{"compound": "B2 CsCl", "system": "Br_Cl, substitution level 1/16", "method": "DFT (PBE)", "substitution energy E_sub [eV]": 0.27}
{"compound": "CuCaP", "space_group": "P63/mmc", "system": "Si_P, substitution level 1/8", "method": "DFT (r2SCAN)", "substitution energy E_sub [eV]": 1.63}
{"compound": "FeKTe2", "space_group": "C2/c", "system": "Co_Fe, (010)-oriented, in-plane biaxial strain of +3%, 1 of 8 sites doped", "method": "DFT (PBE)", "substitution energy E_sub [eV]": 0.46}
{"compound": "ZnMg3S4", "space_group": "P-6m2", "system": "Li_Zn, substitution level 1/4", "method": "DFT (PBEsol)", "substitution energy E_sub [eV]": -0.13}
{"compound": "cubic RbCdF3", "space_group": "Pm-3m", "system": "Sr substituting for Rb, 1 in 8", "method": "PET-OMat-S+D3(BJ) (machine-learned potential)", "substitution energy E_sub [eV]": -1.68}
{"compound": "SnPbSe2Te", "space_group": "R3m", "system": "Br_Te, substitution level 1/7", "method": "PET-OMAD-S (machine-learned potential)", "remark": "doubtful: it includes the strain energy of another functional's geometry", "substitution energy E_sub [eV]": -1.19}
{"compound": "GaInPSb", "space_group": "Pm", "system": "Cd_In (site 1 of 2), substitution level 1/8", "method": "PBE+D3(BJ)", "remark": "doubtful: it includes the strain energy of another functional's geometry", "substitution energy E_sub [eV]": 0.35}
{"compound": "SnGeSi4", "space_group": "Cm", "system": "In_Si (site 3 of 8), substitution level 1/24", "method": "DFT (LDA)", "remark": "doubtful: it includes the strain energy of another functional's geometry", "substitution energy E_sub [eV]": 0.84}
{"compound": "alpha-quartz SiO2", "system": "Ge_Si, substitution level 1/9", "method": "MACE-MPA-0 (machine-learned potential)", "substitution energy E_sub [eV]": 3.68}
{"compound": "InS", "space_group": "Pnnm", "system": "Cd_In, substitution level 1/16", "method": "r2SCAN+D3(BJ)", "substitution energy E_sub [eV]": 1.19}
{"compound": "AlLiS2", "space_group": "P3m1", "system": "Pb_Al, substitution level 1/9", "method": "PBE+D3(BJ)", "remark": "doubtful: it includes the strain energy of another functional's geometry", "substitution energy E_sub [eV]": 2.19}
{"compound": "GeSi7", "space_group": "Pm", "system": "Ga_Si (site 7 of 7), substitution level 1/28", "method": "DFT (r2SCAN)", "substitution energy E_sub [eV]": 0.47}